DFT results

rev-vdW-DF2 run on α-quartz SiO2(10-10) surface with 7.6 vicinal silanols/nm², band of the O-H stretch of hydrogen-bonded OH bonded to Si (3 modes per cell) at the reacting site before the step O-H* + HfCl4 → O-HfCl3* + HCl, in-plane cell area of 1.3 nm² finished: d_avg of the bonds involved in the stretching mode = 0.994 Å